LC-ωPBE-D3(BJ)/SMD//B3LYP-D4 predicts that aqueous-phase silicon–nitrogen bond hydrolysis assisted by H3PO4 in silicon nitride modeled as the Si(NH2)3-NH2 cluster (microsolvated by 3 extra waters, 1 mol/L etchant, associative route) (remark: this method missed its lab check; in ωB97M-V/SMD it lies below a neighboring minimum, so is no barrier from that side) has a ΔG‡ of TS2 (2 H transfers) measured from the separated reactants at 25 °C of -29.0 kJ mol⁻¹.
LC-ωPBE-D3(BJ)/SMD//B3LYP-D4 gives N(CH3)4⁺-assisted Ge–Si cleavage by aqueous OH⁻ in the Ge(SiH3)2(OH)-SiH3 model of SiGe (1 M pre-complexed etchant, +3 explicit H2O, associative route) (remark: this method missed its lab check; no saddle was found, so a constrained structure stands in for it) a ΔG‡(TS2) with respect to the separated reactants for Ge–Si bond scission at 25 °C of 95.2 kJ mol⁻¹.
ωB97M-V/C-PCM//B3LYP-D4 predicts that the aqueous cleavage of the Y-O bond of Y(OH)2(H2O)-OSi(OH)3 (a cluster model of a silicate of Y) by HF2⁻ (3 further explicit waters, etchant at 1 mol/L, a path on which the metal first binds the new group) (remark: this method missed its lab check; includes the metal's uptake of water; the metal may hold too few waters; forms with a further bridge, which can be much lower, were left out) has a ΔG_TS2 relative to the free reactants (Y-F bond forming, T = 25 °C) of -123.8 kJ mol⁻¹ and a ΔG‡ for Y-O bond cleavage via TS3 measured from the separated reactants at 25 °C of -122.4 kJ mol⁻¹.
r2SCAN-D4/SMD//B3LYP-D4 predicts that the reaction of F⁻ with SiH3-SiH3 in water breaking the Si-Si bond (cluster model of Si) (1 explicit waters beyond the reactants, c(etchant) = 1 mol/L, associative) (remark: this method missed its lab check; no saddle was found, so a constrained structure stands in for it; in ωB97M-V/SMD it lies below a neighboring minimum, so is no barrier from that side; with so few waters the separated reactants lie too high, so the etchant seems too reactive) has a ΔG(separated reactants → TS2) for Si–Si bond cleavage at 25 °C of 43.9 kJ mol⁻¹.
ωB97M-V/C-PCM//B3LYP-D4 gives water-induced Si–N bond scission in aqueous SiF3-NHSi(CH3)3 (a molecular model of SiCN) (associative pathway in pure water, 3 extra explicit H2O) (remark: this method missed its lab check; in ωB97M-V/SMD it lies below a neighboring minimum, so is no barrier from that side) a G_rel of the 2nd TS (H transfer, 25 °C, reference: reactants at infinite separation) of 36.0 kJ mol⁻¹ and a Gibbs free energy of TS3 (H transfer) relative to the separated reactants at 25 °C of 30.6 kJ mol⁻¹.
PBE0-D3(BJ)/SMD//B3LYP-D4 predicts that the aqueous cleavage of the Ge-N bond of GeF3-NHGe(OH)3 (a cluster model of the oxidised surface of a nitride of Ge) by HF2⁻ (3 further explicit waters, etchant at 1 mol/L, associative path) (remark: this method missed its lab check; in ωB97M-V/SMD it lies below a neighboring minimum, so is no barrier from that side) has a ΔG‡ of TS2 (3 H transfers) measured from the separated reactants at 25 °C of -28.2 kJ mol⁻¹.
ωB97M-V/C-PCM//B3LYP-D4 predicts that the aqueous oxidation of the Si-Si bond of Si(OH)2-Si on an edge of a ten-atom cage cut from silicon and capped with H, as on a (100) face (a cluster model of silicon) by H2O2 with HCl (3 further explicit waters, etchant at 1 mol/L, its parts already together, multistep oxidation) (remark: this method missed its lab check; in ωB97M-V/SMD it lies below a neighboring minimum, so is no barrier from that side) has a G_rel of the 2nd TS (H transfer, 25 °C, reference: reactants at infinite separation) of 53.0 kJ mol⁻¹.
r2SCAN-D4/SMD//B3LYP-D4 gives Si–N bond cleavage in Si(CH3)3-NHSiH3 (SiCN cluster model) by two HF molecules in aqueous solution (1 M pre-complexed etchant, +3 explicit H2O, associative route) (remark: this method missed its lab check; in ωB97M-V/SMD it lies below a neighboring minimum, so is no barrier from that side) a ΔG‡(TS2) with respect to the separated reactants for Si–N bond scission at 25 °C of 18.9 kJ mol⁻¹.
LC-ωPBE-D3(BJ)/SMD//B3LYP-D4 predicts that aqueous-phase scission of the scandium–oxygen bond in ScF2(H2O)-OSc(OH)2(H2O) (a molecular model for Sc2O3) by H2O2 (whose oxygen–oxygen bond stays intact) (3 additional explicit water molecules, 1 M etchant, pathway in which the metal first binds the incoming group) (remark: this method missed its lab check; in ωB97M-V/SMD it lies below a neighboring minimum, so is no barrier from that side; includes the metal's uptake of water; the metal may hold too few waters; forms with a further bridge, which can be much lower, were left out) has a G_rel of the 2nd TS (H transfer, 25 °C, reference: reactants at infinite separation) of -78.3 kJ mol⁻¹ and a Gibbs free energy of TS3 (H transfer) relative to the separated reactants at 25 °C of -85.6 kJ mol⁻¹.
r2SCAN-D4/SMD//B3LYP-D4 gives the aqueous cleavage of the Si-O bond of Si(OH)3-OSi(OSiH3)3 (a cluster model of SiO2) by HF with H3O⁺ (3 further explicit waters, etchant at 1 mol/L, its parts already together, associative path) (remark: this method missed its lab check; in ωB97M-V/SMD it lies below a neighboring minimum, so is no barrier from that side) a G_rel of the 2nd TS (H transfer, 25 °C, reference: reactants at infinite separation) of 31.3 kJ mol⁻¹.
ωB97M-V/SMD//B3LYP-D4 gives Ge–N bond scission in GeF3-NH2 (oxidized Ge nitride surface cluster) by aqueous HF in the presence of H3O⁺ (1 M pre-complexed etchant, +3 explicit H2O, associative route) (remark: this method missed its lab check; in ωB97M-V/SMD it lies below a neighboring minimum, so is no barrier from that side) a G_rel of the 2nd TS (H transfer, 25 °C, reference: reactants at infinite separation) of -11.8 kJ mol⁻¹.
ωB97M-V/C-PCM//B3LYP-D4 predicts that the aqueous cleavage of the Ge-O bond of Ge(GeH3)3-OH (a cluster model of germanium) by F⁻ (microsolvated by 3 extra waters, 1 mol/L etchant, associative route) (remark: this method missed its lab check; in ωB97M-V/SMD it lies below a neighboring minimum, so is no barrier from that side) has a G_rel of transition state 2 (H transfer and Ge–O bond rupture, 25 °C, zero at the isolated reactants) of 68.2 kJ mol⁻¹.
ωB97M-V/C-PCM//B3LYP-D4 predicts that Si–Cl bond scission by HF2⁻(aq) in the Si(SiH3)3–Cl cluster representing a halogen-etched Si surface (1 explicit waters beyond the reactants, c(etchant) = 1 mol/L, associative) (remark: this method missed its lab check; no saddle was found, so a constrained structure stands in for it; with so few waters the separated reactants lie too high, so the etchant seems too reactive) has a ΔG‡(TS2) with respect to the separated reactants for Si–Cl bond scission at 25 °C of -20.5 kJ mol⁻¹.